[r2SCAN meta-GGA] EuRh2 (Fd-3m), (311) surface, ending in Eu over 3 Rh and, on the other side, ending in Rh over Eu: γ_avg = 1.61 J m⁻², average of the principal surface stresses (mean of both faces, tension positive) = 1.8 N/m
[r2SCAN+rVV10] Ba5P4 (Cmce), (001) surface, ending in 2 Ba over P, from the bulk band edges: valence band maximum below the vacuum level = 2.01 eV
[r2SCAN meta-GGA] SrIrIn₄ (#51), (001) facet, outermost layer Sr, subsurface 2 In: surface energy per unit area = 0.82 J m⁻²
[r2SCAN with HSE06 band edges] AuGaS₂ (#9), Gaᵢ center: unpaired electron count at charge +2 = 1, unpaired electron count at charge +1 = 0.00, unpaired electron count at charge -1 = 0.00
[HSE06 hybrid DFT] SrSi7N10 (Pc), N on Si's site, site 2a at 0.65 0.38 0.28 (remark: further charges may be stable): charge-state transition level (+1/0) referenced to the VBM = 1.33 eV, charge-state transition level (+1/0) under the CBM = 3.99 eV, charge-state transition level (0/-1) referenced to the VBM = 2.55 eV, charge-state transition level (0/-1) under the CBM = 2.78 eV, charge-state transition level (-1/-2) referenced to the VBM = 3.38 eV, charge-state transition level (-1/-2) under the CBM = 1.94 eV
[HSE06 hybrid DFT] HfZrO₄ (#7), nearest-neighbor V_Hf–Si_Hf pair, long-range-ordered alloy (remark: the host may rearrange around Si_Hf–v_Hf(0); v_Hf(0) can rearrange into a lower defect; the host may rearrange around v_Hf(0); v_Hf can rearrange into a lower defect): binding energy for Si_Hf⁰ + V_Hf⁰ -> (Si_Hf-V_Hf)⁰ (isolated defects minus complex) = 1.26 eV
[HSE06 hybrid DFT] cuprite Cu₂O, nearest-neighbor Na_Cu–Cl_O pair: binding energy for Fermi level at the valence band maximum (isolated defects minus complex) = 0.28 eV, binding energy for Fermi level in the middle of the gap (isolated defects minus complex) = 0.28 eV, binding energy for neutral defects (isolated defects minus complex) = 0.40 eV
[r2SCAN meta-GGA] Mg2HgCdS4 (I-42m), (110) surface, ending in HgCdS2 over Mg2S2, from the bulk band edges: valence band maximum below the vacuum level = 6.67 eV